[DFT (PBEsol)] RP-type layered perovskite Ba2SnO4, stress-free (remark: not checked against measurements): energy relative to 1 perovskite BaSnO3 + 1 rock-salt BaO = -478.5 meV per formula unit